Q: What does DFT-r2SCAN give for YSiO (R-3m)?
A: The 4d-projected electron count per Y site in the occupied bands is 1.4, the occupied Y 4d band center relative to the valence band maximum is -4.82 eV, the 3p-projected electron count per Si site in the occupied bands is 3.0, the occupied Si 3p band center relative to the valence band maximum is -3.46 eV, the 2p-projected electron count per O site in the occupied bands is 4.9 and the occupied O 2p band center relative to the valence band maximum is -5.08 eV.

Task: estimate the r2SCAN+rVV10 result for InSb3S6 (P2_1/m).
Answer: 5s-projected electron count per In site in the occupied bands 1.0, occupied In 5s band center relative to the valence band maximum -6.24 eV, 5p-projected electron count per In site in the occupied bands 1.5, 5s-projected electron count per Sb site in the occupied bands 1.9, occupied Sb 5s band center relative to the valence band maximum -8.21 eV and 5p-projected electron count per Sb site in the occupied bands 2.4

Q: What does r2SCAN+rVV10 give for La3CBi (Pnma)?
A: The 5d-projected electron count per La site in the occupied bands is 2.1, the 4f-projected electron count per La site in the occupied bands is 0.2, the lanthanum 4f band centre (filled states only, Fermi level at zero) is -1.56 eV, the 2p-projected electron count per C site in the occupied bands is 3.1, the carbon 2p band centre (filled states only, Fermi level at zero) is -1.75 eV and the 6s-projected electron count per Bi site in the occupied bands is 1.6.

Task: estimate the DFT-r2SCAN result for Pt3Zr3Sb4 (I-43d).
Answer: 4d-projected electron count per Zr site in the occupied bands 3.0, occupied Zr 4d band center relative to the valence band maximum -2.30 eV, 5d-projected electron count per Pt site in the occupied bands 9.0, occupied Pt 5d band center relative to the valence band maximum -3.94 eV, 5s-projected electron count per Sb site in the occupied bands 1.6 and occupied Sb 5s band center relative to the valence band maximum -9.60 eV

Task: estimate the DFT-r2SCAN result for Ga4Pd2Sr (Pnma).
Answer: 4d-projected electron count per Pd site in the occupied bands 9.3, palladium 4d band centre (filled states only, Fermi level at zero) -3.64 eV, 4s-projected electron count per Ga site in the occupied bands 1.2, gallium 4s band centre (filled states only, Fermi level at zero) -6.34 eV, 4p-projected electron count per Ga site in the occupied bands 2.2 and gallium 4p band centre (filled states only, Fermi level at zero) -3.29 eV

Task: estimate the DFT-r2SCAN result for GaIn3Ag4Sr2 (P-4m2).
Answer: 4d-projected electron count per Ag site in the occupied bands 9.8, silver 4d band centre (filled states only, Fermi level at zero) -5.11 eV, 5s-projected electron count per In site in the occupied bands 1.5, indium 5s band centre (filled states only, Fermi level at zero) -5.55 eV, 5p-projected electron count per In site in the occupied bands 2.6 and indium 5p band centre (filled states only, Fermi level at zero) -2.18 eV

Task: estimate the r2SCAN+rVV10 result for Ba3Sr3As2P4 (P-62m).
Answer: 3p-projected electron count per P site in the occupied bands 4.5 and occupied P 3p band center relative to the valence band maximum -1.91 eV

Task: estimate the DFT-r2SCAN result for Ag3Sc (Pmmn).
Answer: 3d-projected electron count per Sc site in the occupied bands 1.9, scandium 3d band centre (filled states only, Fermi level at zero) -2.03 eV, 4d-projected electron count per Ag site in the occupied bands 9.8 and silver 4d band centre (filled states only, Fermi level at zero) -5.14 eV